DFT results

| Crystal | Symmetry | System | Theory | CBM effective mass [mₑ] |
|---|---|---|---|---|
| AgCl₆CsInK | P4₂/mmc, #131 | - | PBEsol | 0.26 |
| Cd5S4Se | R3m | at 2 GPa | mBJ | 0.23 |